Computed values

Compound & Symmetry & System & experiment & Theory & Remark & Result \\
\hline
SnTi$_{2}$O$_{6}$ & P-31m & temperature: 300, grain: 20 & - & Boltzmann equation in PBEsol & - & directionally averaged lattice thermal conductivity κ$_{l}$ at 300 K from the phonon BTE with PBEsol force constants 7.13 W/(m K); lowest directional κ$_{L}$ at 300 K from the PBEsol phonon Boltzmann transport equation 6.82 W/(m K); κ$_{L}$,max/κ$_{L}$,min at 300 K from the PBEsol phonon BTE 1.07; average fractional linewidth Γ/ω at T = 300 K from the phonon BTE with PBEsol force constants 5.28 %; coherence fraction κ$_{C}$/κ$_{L}$ at 300 K (PBEsol, BTE) 8.31 %; average lattice thermal conductivity for a grain size of 20 nm at 300 K (BTE, PBEsol) 3.22 W/(m K) \\
half-Heusler PtTiGe & - & temperature: 300 & - & Boltzmann equation in PBEsol & - & directionally averaged lattice thermal conductivity κ$_{l}$ at 300 K from the phonon BTE with PBEsol force constants 27.53 W/(m K); lowest directional κ$_{L}$ at 300 K from the PBEsol phonon Boltzmann transport equation 27.53 W/(m K); κ$_{L}$,max/κ$_{L}$,min at 300 K from the PBEsol phonon BTE 1.00; average fractional linewidth Γ/ω at T = 300 K from the phonon BTE with PBEsol force constants 0.42 %; coherence fraction κ$_{C}$/κ$_{L}$ at 300 K (PBEsol, BTE) 0.90 % \\
stannite CdCu$_{2}$SiTe$_{4}$ & - & temperature: 300 & - & Boltzmann equation in PBEsol & - & directionally averaged lattice thermal conductivity κ$_{l}$ at 300 K from the phonon BTE with PBEsol force constants 5.28 W/(m K); lowest directional κ$_{L}$ at 300 K from the PBEsol phonon Boltzmann transport equation 4.53 W/(m K); κ$_{L}$,max/κ$_{L}$,min at 300 K from the PBEsol phonon BTE 1.25; average fractional linewidth Γ/ω at T = 300 K from the phonon BTE with PBEsol force constants 1.47 %; coherence fraction κ$_{C}$/κ$_{L}$ at 300 K (PBEsol, BTE) 1.67 % \\
defect chalcopyrite In$_{2}$HgTe$_{4}$ & I-4 & temperature: 300 & - & Boltzmann equation in PBEsol & - & directionally averaged lattice thermal conductivity κ$_{l}$ at 300 K from the phonon BTE with PBEsol force constants 1.34 W/(m K); lowest directional κ$_{L}$ at 300 K from the PBEsol phonon Boltzmann transport equation 1.34 W/(m K); κ$_{L}$,max/κ$_{L}$,min at 300 K from the PBEsol phonon BTE 1.00; average fractional linewidth Γ/ω at T = 300 K from the phonon BTE with PBEsol force constants 1.54 %; coherence fraction κ$_{C}$/κ$_{L}$ at 300 K (PBEsol, BTE) 2.98 % \\
RuTiBiO$_{6}$ & P312 & temperature: 300 & - & Boltzmann equation in PBEsol & without scattering by spins & directionally averaged lattice thermal conductivity κ$_{l}$ at 300 K from the phonon BTE with PBEsol force constants 3.26 W/(m K); lowest directional κ$_{L}$ at 300 K from the PBEsol phonon Boltzmann transport equation 2.73 W/(m K); κ$_{L}$,max/κ$_{L}$,min at 300 K from the PBEsol phonon BTE 1.29 \\
normal spinel Al$_{2}$MgO$_{4}$ & - & temperature: 300 & thermal conductivity 15.1 W/(m K) (spinel, ceramic) & Boltzmann equation in PBEsol & - & directionally averaged lattice thermal conductivity κ$_{l}$ at 300 K from the phonon BTE with PBEsol force constants 33.25 W/(m K); lowest directional κ$_{L}$ at 300 K from the PBEsol phonon Boltzmann transport equation 33.25 W/(m K); κ$_{L}$,max/κ$_{L}$,min at 300 K from the PBEsol phonon BTE 1.00; average fractional linewidth Γ/ω at T = 300 K from the phonon BTE with PBEsol force constants 0.80 %; coherence fraction κ$_{C}$/κ$_{L}$ at 300 K (PBEsol, BTE) 3.52 % \\
Ga$_{10}$CaO$_{16}$ & R3m & temperature: 300, grain: 20 & - & Boltzmann equation in PBEsol & - & directionally averaged lattice thermal conductivity κ$_{l}$ at 300 K from the phonon BTE with PBEsol force constants 4.64 W/(m K); lowest directional κ$_{L}$ at 300 K from the PBEsol phonon Boltzmann transport equation 4.11 W/(m K); κ$_{L}$,max/κ$_{L}$,min at 300 K from the PBEsol phonon BTE 1.39; average fractional linewidth Γ/ω at T = 300 K from the phonon BTE with PBEsol force constants 2.67 %; coherence fraction κ$_{C}$/κ$_{L}$ at 300 K (PBEsol, BTE) 16.47 %; average lattice thermal conductivity for a grain size of 20 nm at 300 K (BTE, PBEsol) 2.07 W/(m K) \\
wurtsalt ZrZnN$_{2}$ & - & temperature: 300 & - & Boltzmann equation in PBEsol & - & directionally averaged lattice thermal conductivity κ$_{l}$ at 300 K from the phonon BTE with PBEsol force constants 8.08 W/(m K); lowest directional κ$_{L}$ at 300 K from the PBEsol phonon Boltzmann transport equation 6.72 W/(m K); κ$_{L}$,max/κ$_{L}$,min at 300 K from the PBEsol phonon BTE 1.30; average fractional linewidth Γ/ω at T = 300 K from the phonon BTE with PBEsol force constants 3.49 %; coherence fraction κ$_{C}$/κ$_{L}$ at 300 K (PBEsol, BTE) 2.84 % \\
chalcopyrite InAgS$_{2}$ & I-42d & temperature: 300 & - & Boltzmann equation in PBEsol & - & directionally averaged lattice thermal conductivity κ$_{l}$ at 300 K from the phonon BTE with PBEsol force constants 1.44 W/(m K); lowest directional κ$_{L}$ at 300 K from the PBEsol phonon Boltzmann transport equation 1.39 W/(m K); κ$_{L}$,max/κ$_{L}$,min at 300 K from the PBEsol phonon BTE 1.09; average fractional linewidth Γ/ω at T = 300 K from the phonon BTE with PBEsol force constants 2.41 %; coherence fraction κ$_{C}$/κ$_{L}$ at 300 K (PBEsol, BTE) 6.32 % \\
Bi$_{2}$Mg$_{2}$Sr & P-3m1 & temperature: 300 & - & Boltzmann equation in PBEsol & - & directionally averaged lattice thermal conductivity κ$_{l}$ at 300 K from the phonon BTE with PBEsol force constants 4.31 W/(m K); lowest directional κ$_{L}$ at 300 K from the PBEsol phonon Boltzmann transport equation 4.27 W/(m K); κ$_{L}$,max/κ$_{L}$,min at 300 K from the PBEsol phonon BTE 1.03; average fractional linewidth Γ/ω at T = 300 K from the phonon BTE with PBEsol force constants 1.14 %; coherence fraction κ$_{C}$/κ$_{L}$ at 300 K (PBEsol, BTE) 1.20 % \\
MgHgS2 & P-4m2 & temperature: 300 & - & Boltzmann equation in PBEsol & - & directionally averaged lattice thermal conductivity κ$_{l}$ at 300 K from the phonon BTE with PBEsol force constants 2.61 W/(m K); lowest directional κ$_{L}$ at 300 K from the PBEsol phonon Boltzmann transport equation 1.60 W/(m K); κ$_{L}$,max/κ$_{L}$,min at 300 K from the PBEsol phonon BTE 1.94; average fractional linewidth Γ/ω at T = 300 K from the phonon BTE with PBEsol force constants 3.41 %; coherence fraction κ$_{C}$/κ$_{L}$ at 300 K (PBEsol, BTE) 3.63 % \\
SnPtSe & P2$_{1}$3 & temperature: 300, grain: 20 & - & Boltzmann equation in PBEsol & - & directionally averaged lattice thermal conductivity κ$_{l}$ at 300 K from the phonon BTE with PBEsol force constants 12.63 W/(m K); lowest directional κ$_{L}$ at 300 K from the PBEsol phonon Boltzmann transport equation 12.63 W/(m K); κ$_{L}$,max/κ$_{L}$,min at 300 K from the PBEsol phonon BTE 1.00; average fractional linewidth Γ/ω at T = 300 K from the phonon BTE with PBEsol force constants 0.41 %; coherence fraction κ$_{C}$/κ$_{L}$ at 300 K (PBEsol, BTE) 0.69 %; average lattice thermal conductivity for a grain size of 20 nm at 300 K (BTE, PBEsol) 2.49 W/(m K) \\
SnGe$_{4}$Te$_{4}$Se & R3m & temperature: 300 & - & Boltzmann equation in PBEsol & - & directionally averaged lattice thermal conductivity κ$_{l}$ at 300 K from the phonon BTE with PBEsol force constants 2.30 W/(m K); lowest directional κ$_{L}$ at 300 K from the PBEsol phonon Boltzmann transport equation 1.95 W/(m K); κ$_{L}$,max/κ$_{L}$,min at 300 K from the PBEsol phonon BTE 1.27; average fractional linewidth Γ/ω at T = 300 K from the phonon BTE with PBEsol force constants 2.32 %; coherence fraction κ$_{C}$/κ$_{L}$ at 300 K (PBEsol, BTE) 14.97 % \\
B1 YN & - & temperature: 300 & - & Boltzmann equation in PBEsol & without scattering by electrons & directionally averaged lattice thermal conductivity κ$_{l}$ at 300 K from the phonon BTE with PBEsol force constants 21.09 W/(m K); lowest directional κ$_{L}$ at 300 K from the PBEsol phonon Boltzmann transport equation 21.09 W/(m K); κ$_{L}$,max/κ$_{L}$,min at 300 K from the PBEsol phonon BTE 1.00 \\
zinc blende GaAs & - & temperature: 300 & thermal conductivity 48 W/(m K) & Boltzmann equation in PBEsol & - & directionally averaged lattice thermal conductivity κ$_{l}$ at 300 K from the phonon BTE with PBEsol force constants 38.03 W/(m K); lowest directional κ$_{L}$ at 300 K from the PBEsol phonon Boltzmann transport equation 38.03 W/(m K); κ$_{L}$,max/κ$_{L}$,min at 300 K from the PBEsol phonon BTE 1.00; average fractional linewidth Γ/ω at T = 300 K from the phonon BTE with PBEsol force constants 0.68 %; coherence fraction κ$_{C}$/κ$_{L}$ at 300 K (PBEsol, BTE) 0.38 % \\
MoO$_{5}$P & Cc & temperature: 300 & - & Boltzmann equation in PBEsol & without scattering by spins & directionally averaged lattice thermal conductivity κ$_{l}$ at 300 K from the phonon BTE with PBEsol force constants 4.16 W/(m K); lowest directional κ$_{L}$ at 300 K from the PBEsol phonon Boltzmann transport equation 2.44 W/(m K); κ$_{L}$,max/κ$_{L}$,min at 300 K from the PBEsol phonon BTE 2.49 \\